Calculated properties

1. rhombohedral Co3NiGe6Te6 in R-3: r²SCAN shear modulus 60 GPa, Young's modulus 146 GPa
2. GdZn7TiV15O48 in P1: r²SCAN computed band gap 2.52 eV
3. Au2MnAl in Fm-3m, (110) surface, slab: large: r²SCAN adsorption energy of H by r2SCAN 0.06 eV, adsorption energy of CO by r2SCAN -0.68 eV, adsorption energy of H less that of CO by r2SCAN 0.74 eV
4. rhombohedral Ga2Rh4ScLi in R-3m, (02-21) surface plane: r²SCAN surface energy 1.97 J/m2
5. tetragonal SnBaLi2S4 in I-42m: the study of doping limits (r²SCAN+rVV10, against HSE06's band edges) p-type doping limit above the valence-band top 0.30 eV, n-type doping limit below the conduction-band bottom 0.87 eV
6. cubic BeNiCoSi in F-43m: r²SCAN volume 9.7 Å³/atom
7. hexagonal ZnV2N in P63/mmc: r²SCAN formation energy -0.77 eV/atom
8. triclinic Ti2Cr2O7 in P-1: r²SCAN+U shear modulus 100 GPa, Young's modulus 259 GPa
9. monoclinic CuK2PO4 in C2/m: HSE06 formation energy -1.99 eV/atom
10. triclinic CrNaF6 in P-1, (011) surface plane: r²SCAN+U+rVV10 surface energy 0.20 J/m2
11. rock-salt stannous telluride: r²SCAN+rVV10 states at Fermi level 0.002 per eV per atom
12. Lu2MgHfN4 in I4/mmm: r²SCAN shear modulus 151 GPa, Young's modulus 360 GPa